Computed values

According to ωB97X-D3(BJ), gaseous SH(NEt2)⁻ (doublet, in loosely held pieces, anion of: (diethylamido)hydridosulfur) has a shortest S-H distance of 1.346 Å and a S-N distance of 4.166 Å.
According to ωB97X-D3(BJ), gaseous SH(NEtMe)⁻ (doublet, in loosely held pieces, anion of: (ethylmethylamido)hydridosulfur) has a shortest S-H distance of 1.345 Å and a S-N distance of 4.159 Å.